First-principles data

With r²SCAN, we obtain for H interstitial at the In core of the perfect 60° dislocation in InP in F-43m (Burgers vector 1/2⟨110⟩, line along ⟨110⟩, glide plane (111), core structure: glide set, with a 5/7 ring and a single period, one defect per 16.7 Å of line) a d_NN(H), bulk, q = +1 of 1.42 Å and a net charge on the hydrogen atom from Löwdin population analysis, for the bulk defect with total charge +1 of -0.02 e.
With r²SCAN, we obtain for an O atom (bonded to 2 Ga and 1 Zn; 2.79 Å from the defect) at an O vacancy (charge 0; the missing O was bonded to 3 Ga; nearest metals Ga at 1.3 Å, Ga at 1.4 Å, Ga at 3.0 Å, Ga at 3.2 Å and Ga at 3.5 Å) in amorphous Ga-Zn mixed oxide with a molar Ga-to-Zn ratio of 5:1 (remark: not checked against measurements; a learned potential made the glass; includes a lasting rearrangement of the glass; with the core hole its sign may differ) an O 1s binding energy shift without final-state effects, relative to the O average in the defect-free film of -0.48 eV and a ΔE_B(O 1s, initial state) with respect to the same site in the defect-free cell of -0.09 eV.
Calculations on the Rh(111)/Pca2_1-Hf0.5Zr0.5O2(111)/Rh(111) junction in short circuit (6 cation planes thick, ordered alloy, fcc Rh strained to fit the film, abrupt single-domain model, polarization counted from cubic fluorite, with 1 O removed for each outermost cation at its top interface, polarized toward the top interface) with RPBE on r2SCAN+rVV10 geometries (remark: not checked against measurements; includes any change in the interface's reconstruction) yield a relative formation energy ΔE_f (stoichiometric interface as zero, O2 reservoir at 0 K, uncorrected) of 3.15 eV per O removed.
Calculations on the reaction NH3* → NH2* + H* on Ir(111) precovered with 2.9 CH2CHCH2 per nm² (1.03 nm² cell) with harmonic transition-state theory on rev-vdW-DF2 (remark: this method missed its lab check on clean surfaces' barriers) yield a log10 k_f(200 °C) in s⁻¹ of 2.5, a log10 k_f(300 °C) in s⁻¹ of 4.3, a log10 k_f(400 °C) in s⁻¹ of 5.5, a log₁₀(k_−1/s⁻¹), reverse step, per site with θ = 1 for each reacting adsorbate, T = 300 °C of 4.6 and a log10 of the reactive sticking probability at 300 °C, assuming no blocking by the layer of -5.2.
With PBEsol, we obtain for adsorbed I* on the (111) facet of Cu in Fm-3m (A step (close-packed, square microfacet) on (557), unreconstructed, 12.4-Å-wide terraces, 1 I/7.6 Å of step at the step, I–Cu coordination 1 (foot) + 1 (edge) + 2 (terrace)) (remark: not checked against measurements; on a coarse k-mesh; may be a saddle) a relative energy (lowest-energy step site set to zero) of 0.23 eV.
Calculations on substitutional rhodium on the zirconium site in m-O2Zr (charge -3, atom: Rh with 4 O at 1.99 to 2.09 Å and 1 Zr at 2.72 Å, part of the defect) with PBEsol ΔSCF on r2SCAN geometries (remark: such values missed their lab check, which had only other elements) yield a Rh 3d core-level binding energy shift relative to substitutional Rh on the Zr site in charge state -1 of -2.69 eV.
With transition-state theory on ωB97M-V//r2SCAN+rVV10, we obtain for the etch step *AsH + HI(g) → I (on 2 Ga) + *AsH-H (HI splitting its H-I bond) on GaAs(100)-(2×2) with As–As dimers on top, one H per dimer (1.28 nm² surface cell) (remark: not checked against measurements) a log10(rate/s⁻¹) per free site, from the gas at 1 Torr and 25 °C of -6.1, a log10(rate/s⁻¹) per free site, from the gas at 1 Torr and 250 °C of -2.3, a log10(rate/s⁻¹) per free site, from the gas at 1 Torr and 600 °C of -0.1, a log10 k_ads→TS (s⁻¹) at 25 °C, adsorbed state as reactant of -0.8, a log10 k_ads→TS (s⁻¹) at 250 °C, adsorbed state as reactant of 5.0 and a log10 k_ads→TS (s⁻¹) at 600 °C, adsorbed state as reactant of 8.1.
With r2SCAN+rVV10, we obtain for the reaction Zn-O + CH3OH → Zn-OCH3 + H-O of one molecule with one Zn-O bond in amorphous-phase InGaZnO4 (final state, representative 1.99 Å Zn–O bond, attacked Zn with 5 O neighbours, leaving O with 3 Zn + 1 Ga neighbours at 101°, 105°, 132° to the bond) (remark: a learned potential made the glass; other bonds change too) a leaving-group distance d(Zn–O_lg) at the attacked Zn of 3.89 Å, a separation between the Zn under attack and the incoming molecule's O of 1.93 Å, a distance between the O of the molecule and the transferred H of 2.61 Å and a separation between the departing oxygen and the hydrogen being transferred of 0.98 Å.
With r2SCAN ΔSCF on HSE06 geometries, we obtain for an N atom (bonded to 1 H at 1.03 Å and 3 Si at 1.81 to 2.06 Å; 4.8 Å from the defect's centre; 3.2 Å into the amorphous Si3N4 from the other interface) at an N vacancy (charge +1; 5.8 Å into the amorphous Si3N4 from the interface) in a stack of layer of SiO2 on top of Si3N4 (remark: atoms' shifts narrowly missed their lab check; one small model of the interface; atoms move off their sites; a lower structure may be missing) a N 1s CLS vs. the same atom with the defect absent of 2.09 eV.
With r2SCAN+rVV10, we obtain for the band of the rock of CH3 bonded to Si (mixed with the antisymmetric Si-C stretch of CH3 bonded to Si; the 2nd highest in wavenumber of 3 such; 2 modes per cell) at the reacting site before the step O-SiMe3* + MgCp2 → O-Mg(C5H5)* + Si(C5H5)Me3 (earlier: SiMe3(NMe2) binds at O-H and loses NMe2 as HNMe2) on α-cristobalite SiO2(101) with a single-silanol density of 4.9 nm⁻² (cell area 1.6 nm²) (remark: not checked against measurements) an IR intensity per cell from the dynamic dipole normal to the surface of 0.0 km/mol.
With ωB97M(2) with measured sublimation enthalpies and rev-vdW-DF2's formation energy of the solid, we obtain for the reaction 2 Ni(CH2CHCH2)2(g) + 3 Al(CH3)3(g) → Ni2Al3(s) + 4 CH3CHCH2(g) + 13/4 C2H4(g) + 5/2 CH4(g) (remark: the same calculation in ωB97M-V missed its lab check) a Δ_rH(298 K) of -2.17 eV.
Calculations on Ag migration by the vacancy mechanism in Pd2Si in P-62m (on Pd's site, paired with a vacancy of Pd) with RPBE on r2SCAN geometries (remark: not checked against measurements) yield an impurity–vacancy binding energy (positive if attractive) of 0.01 eV.
With r2SCAN+rVV10, we obtain for an Al atom (in CH3Al; bonded to C, and to 3 O of the surface) of the adsorbed product of the step O-H* + O-AlMe2* → (O)2AlMe* + CH4 (earlier: AlMe3 monomer binds at O-H and loses Me as CH4) on hydroxylated α-Al2O3(0001) slab carrying 15.3 bridging OH groups per square nanometer of surface (surface concentration Γ = 0.73 nm⁻²) (remark: the product may have lower forms) a vertical offset Δz from the highest non-H atom of the pre-adsorption surface of 0.7 Å.
Calculations on an In atom (bonded to 5 O and 1 H; to 5 O without the defect; 2.01 Å from the defect) at interstitial H (charge -1; as H on metal; nearest metals Zn at 1.6 Å, In at 2.0 Å, Zn at 2.7 Å, Zn at 2.8 Å and Zn at 3.1 Å) in amorphous mixed oxide of indium, gallium and zinc in the atomic proportions 4:2:3 with r²SCAN (remark: such values missed their lab check, which had only other elements; a learned potential made the glass; usually not the lowest form at this charge; includes a lasting rearrangement of the glass) yield a ¹¹⁵In C_Q of -125 MHz and an electric field gradient asymmetry parameter of 0.27.
With ωB97X-D3(BJ), we obtain for gaseous CrO2(OH)(OtBu)⁺ (doublet, cation of: (tert-butoxo)(hydroxo)dioxochromium) (remark: the ion is at best metastable) a vibrational zero-point energy of 3.964 eV.
Calculations on the etch step (*C)3Si• + CHF3(g) → (*C)3SiF + CHF2(g) (the dangling bond taking F from CHF3) on (0001) face of 4H-SiC with one hydrogen atom bonded to every surface silicon atom (0.98 nm² surface cell) with r2SCAN+rVV10 (remark: on the hexagonally stacked one of this polytype's two terraces) yield a newly formed Si–F bond distance in the product state of 1.61 Å.
With PBEsol, we obtain for Ti at the coincidence interface of Cu(111) with Ta-terminated rock-salt TaN(111) (one solute atom per 0.72 nm², matched at 13:9 surface cells, rotated by 13.9°, TaN strained by -2.3% and -2.3%) (remark: not checked against measurements; an idealized interface, with no sites tried inside the TaN; the partner has distorted) a segregation energy at the most stable site, relative to a substitutional site in bulk Cu (negative = favorable segregation) of -0.36 eV.
Calculations on Ni(100) (FM state) with In on one Ni site 5.2 Å deep with rev-vdW-DF2 (remark: this method missed its lab check on pure metals) yield a reaction energy for substituting In for Ni, consuming InH3(g) and releasing 3/2 H2(g) and ferromagnetic Ni(s) of -1.84 eV.
With r²SCAN, we obtain for Si2V in P6222 (C40 structure, (11-21)[-12-1-3] shear, all other stress components relaxed) a strain along the plane normal under 1.4% shear of 0.0 %, a strain along the plane normal under 3.5% shear of 0.0 %, a strain along the plane normal under 7% shear of 0.2 %, a strain along the plane normal under 10.5% shear of 0.6 %, a strain along the plane normal under 14% shear of 1.2 % and a strain along the plane normal under 17.5% shear of 1.9 %.
Calculations on the recoil ejection of Hf from the surface of initially bare monoclinic HfO2(-111), then modified (O replaced by 2 F: 3.1 per nm²) (kick along the outward normal to the Hf atom, which has 4 Hf-O and 3 Hf-F bonds to the surface and lies 1.78 Å below the highest atom, 1.31 nm² cell at 0 K, one trajectory after a recoil of 23.71 eV, the departing fragment being the kicked atoms with any ligands that hung on them, less any that have broken away) with r2SCAN molecular dynamics yield a rise of the departing fragment at 120.14 fs of 3.50 Å, a rise of the departing fragment at 169.47 fs of 4.01 Å, a rise of the departing fragment at 212.8 fs of 4.51 Å and a rise of the departing fragment at 254.72 fs of 5.01 Å.
Calculations on antisite silicon on the hafnium sublattice in zircon-type HfO4Si (spin state with total moment 1 μB for defect charge +1 and 0 μB for defect charge 0) with HSE06 (remark: the same atoms are lower as another defect) yield a (+1/0) charge transition level above the VBM of 0.63 eV and a (+1/0) charge transition level below the CBM of 6.62 eV.
With r²SCAN, we obtain for an O atom (bonded to 3 In; 3.25 Å from the defect) at an O vacancy holding one H (charge -1; as H on metal; the missing O was bonded to 2 In and 1 Ga; nearest metals Ga at 1.6 Å, In at 1.7 Å, In at 2.4 Å, Zn at 3.3 Å and Zn at 3.7 Å) in amorphous mixed oxide of indium, gallium and zinc in the atomic proportions 5:1:6 (remark: such values missed their lab check; a learned potential made the glass; it may ionize in a larger cell; metals trap two of the electrons, and in HSE06 such forms are almost never as stable as charge +1) a ¹⁷O quadrupole coupling C_Q (eQV_zz/h) of 4.37 MHz and an electric field gradient asymmetry parameter of 0.42.
With ωB97M-V/SMD//B3LYP-D4, we obtain for Si nitride Si-N bond cleavage by OH⁻ (SiF3-NHSiH3 cluster, aqueous phase) (explicit solvation by 4 further H2O, 1 mol dm⁻³ etchant, by an associative mechanism) (remark: this method missed its lab check; the vibrations don't confirm a saddle) a Gibbs energy of activation for TS1 measured from the separated reactants (Si-O formation and H transfer, 25 °C) of 24.6 kJ mol⁻¹.
Calculations on the F-for-O substitution in amorphous Ga-Zn oxide with 1 Ga to every 1 Zn (E_F = CBM, chemical-potential references ½F2, ½O2) with HSE06 (remark: a learned potential made the glass; not checked against measurements; some of its traps are shallow in r2SCAN, and may ionise in a larger cell) yield a root-mean-square deviation of the formation energy from its site average, charge -1 of 0.36 eV.